Computed values

aqueous [TiO(C6H4O2)(OH)2]²⁻, distorted square pyramidal, singlet, ligand bound by 2 phenolic O; ligand, in any protonation state: catecholate; ωB97M-V/SMD//B3LYP-D4 with no outer waters; lowest Wiberg bond order from Ti to the ligand's phenolic O 0.46; highest Wiberg bond order from Ti to the ligand's phenolic O 0.49; Wiberg bond index between titanium and the oxo oxygen 1.67; smallest Ti–O(hydroxide) Wiberg bond index (WBI) 0.65; highest WBI among the Ti–OH bonds 0.72